We ran PBE0-D3(BJ) on gaseous Sn(GeH3)Cl3 and found that its Sn-Ge distance (centre to ligand) is 2.598 Å, its Sn-Cl distance (centre to ligand) is 2.319 Å, its intrinsic atomic orbital charge on the central Sn is 1.05 e and its Bader charge on the central Sn is 1.56 e.